Calculations on a shorted capacitor of wurtzite Al0.67Sc0.33N (0001) between Nb-ended NbN(111) electrodes (8 cation planes thick, ordered alloy with zigzag chains of the rarer cation, rock-salt NbN strained to fit the film, abrupt single-domain model, at the interface that the polarization points away from) with r²SCAN+rVV10 (remark: not checked against measurements; the electrode is strained by up to 5.0%) yield a 2D density of Al(film)···Nb(electrode) close contacts of 21.7 per nm², a shortest Al(film)–Nb(electrode) distance of 3.22 Å and an average Al(film)–Nb(electrode) contact distance of 3.24 Å.